{"formula": "MnFe", "sg": "Pmma", "xc": "HSE06", "N(E) within ~0.2 eV of EF [states/eV per atom]": 0.773, "⟨vF⟩ [10⁵ m/s]": 4.391}
{"formula": "Sc3NiZn2", "sg": "P4/mmm", "xc": "r2SCAN-L", "N(E) within ~0.2 eV of EF [states/eV per atom]": 0.722}
{"formula": "GaAl₂B₂As₅", "sg": "R3m", "case": "constrained to the InAl₂B₂As₅ lattice", "xc": "HSE06", "computed electronic band gap [eV]": 0.9}
{"formula": "TaPt₂Cu", "sg": "P4/mmm", "xc": "PBEsol+SOC", "N(E) within ~0.2 eV of EF [states/eV per atom]": 0.582, "⟨vF⟩ [10⁵ m/s]": 4.691}